DFT results

Formula, System, Theory, Smallest bonded Co–Co distance [Å], Co-Co bond length (max) [Å], Distance from Co to the nearest C atom of the adsorbate [Å], Longest Co–C bond length to the adsorbate [Å]
bare Co(0001), "surface Co atom (bonded to 9 Co, and to 2 C of the adsorbate; 0.1 Å above the adsorbate-free surface's top heavy atom) beside intact adsorbed hexafluorobutadiene, coverage 1.19 per nm²", r2SCAN+rVV10, 2.43, 2.53, 1.90, 2.13